DFT results

CdSe2Zn (space group #156), V_Zn, in the growth limit that most favours this defect / r2SCAN+rVV10 with HSE06 band edges / E_form (EF at midgap): 1.19 eV
AgCuZnSiTe4 (space group I-4), P on Si's site, in the growth that favours it most / r2SCAN+rVV10 with HSE06 band edges / E_form (EF at midgap): 1.44 eV
cotunnite-type CaH2 (space group Pnma), Li on Ca's site, in the growth that favours it most / r2SCAN with HSE06 band edges / E_form (EF at midgap): 1.80 eV
In5RbS8 (space group #12), Ba_Rb, in the growth limit that most favours this defect / r2SCAN with HSE06 band edges / E_form (EF at midgap): -0.02 eV
Ag2AlBS4 (space group #82), V_Ag, 2c site (0, 0.5, 0.25), most favorable growth conditions for this defect / r2SCAN with HSE06 band edges / E_form (EF at midgap): -0.18 eV
rubidium molybdenyl iodate (space group #33), V_O, Wyckoff position 4a at (0.06, 0.52, 0.97), chemical potentials set by the host's decomposition phases / r2SCAN with HSE06 band edges (remark: further charges may be stable) / E_form (EF at midgap): 1.14 eV
CdP4Si2Zn (space group #82), Fe_Zn, in the growth limit that most favours this defect / r2SCAN with HSE06 band edges / E_form (EF at midgap): 0.77 eV
wurtzite-stannite CCdTS, N_S, 4b position, fractional coordinates 0.26, 0.15, 0.36, optimal growth conditions for forming the defect / r2SCAN with HSE06 band edges / E_form (EF at midgap): 2.84 eV